Calculated properties

[mBJ] magnesium carbodiimide (R3̄m, rhombohedral): electron effective mass m* = 0.99 m₀
[HSE06] MgPb2SSe2 (P3m1): electron effective mass m* = 0.26 m₀
[r2SCAN] CsRbOsO₄ (I4̄, tetragonal): electron effective mass m* = 3.29 m₀
[PBEsol] Mg2CdHgSe4 (I-4): electron effective mass m* = 0.12 m₀
[r2SCAN+D3(BJ)] Sb2SSeI2 (Pm), sheet, 1 layer (remark: doubtful): electron effective mass m* = 0.44 m₀
[r2SCAN] SnSi₅N₈ (Pm, monoclinic): electron effective mass m* = 0.53 m₀
[mBEEF] BaSrGeAs₂ (P2₁, monoclinic): electron effective mass m* = 0.55 m₀
[AM05] CsRbNa2Cd2O4 (C2): electron effective mass m* = 0.31 m₀
[r2SCAN] Bi₅As₃Se₁₂ (Pm, monoclinic) (remark: doubtful: it relaxed to a cell whose proportions differ from the given one's by over 8%): electron effective mass m* = 0.32 m₀
[PBEsol] Mg3SeS2 (Pm): electron effective mass m* = 0.23 m₀
[TASK] MgCd₂STeSe (C2/c, monoclinic): electron effective mass m* = 0.31 m₀
[PBEsol] lithium tetrathiophosphate (I4̄2m, tetragonal) (remark: doubtful): electron effective mass m* = 1.12 m₀
[HISS] lutetium orthoaluminate (Pm3̄m, cubic): electron effective mass m* = 0.44 m₀
[r2SCAN+D3(BJ)-ATM] SbSeCl (C2/m), sheet, 2 layers (remark: doubtful): electron effective mass m* = 0.28 m₀
[MVS] Li₂AgAsSe₂S₂ (Fmm2, orthorhombic): electron effective mass m* = 0.57 m₀
[HISS] Be6Mn8Si6O24SeS (P23) (remark: not the ground state): electron effective mass m* = 0.44 m₀
[mTASK] AgHg₂AlTe₄ (I4̄2m, tetragonal): electron effective mass m* = 0.09 m₀
[N12] In2HfSe3 (P21/m), sheet, 1 layer: electron effective mass m* = 0.50 m₀
[r2SCAN+D4] Ga₄Se₃S (Cm, monoclinic), nanosheet, 1-layer: electron effective mass m* = 0.28 m₀
[r2SCAN] Pb₃SSe₂ (P2₁/m, monoclinic) (remark: doubtful): electron effective mass m* = 0.16 m₀
[PBEsol] Ag8Si3GeS12 (P1): electron effective mass m* = 0.22 m₀
[rVV10] Cu4Zn2TiGeS8 (Pm) (remark: doubtful): electron effective mass m* = 1.54 m₀
[HSE06] Mg₂CdZnTe₄ (Cm, monoclinic): electron effective mass m* = 0.16 m₀
[r2SCAN] Li2HgSnS3Te (Cm): electron effective mass m* = 0.20 m₀
[PBEsol] Cs₂Li₃At₅ (C2/m, monoclinic): electron effective mass m* = 0.24 m₀
[r2SCAN] CaGaAsO (P6₃mc, hexagonal) (remark: doubtful: two programs disagree under PBEsol): electron effective mass m* = 0.29 m₀
[r2SCAN] MgZn₂WN₄ (I4̄2m, tetragonal): electron effective mass m* = 0.65 m₀
[r2SCAN] CuGa₂AsTe₂ (I4̄m2, tetragonal): electron effective mass m* = 0.04 m₀
[HSE06+D3(BJ)] CdHgTe₂ (P2₁/c, monoclinic): electron effective mass m* = 0.21 m₀
[PBEsol] KScTi₂O₆ (C2/c, monoclinic): electron effective mass m* = 1.86 m₀
[BLYP+D3] NaLi3N12 (C2/m): electron effective mass m* = 1.27 m₀
[PBEsol] tristrontium diphosphide (P3̄m1, trigonal): electron effective mass m* = 0.43 m₀